First-principles data

Compound & Space group & System & Method & E$_{vac}$ − E$_{VBM}$ [eV] \\
\hline
orthorhombic Zn$_2$SSe & No. 26 & (010) slab, 20.5 Å thin film & GGA-PBEsol & 5.78 \\